Simulation summary

* RuO4 on clean Pt(111), non-dissociative adsorption, θ = 0.94 nm⁻²: vdW-DF2 shortest adsorbate–surface O–Pt distance 2.09 angstrom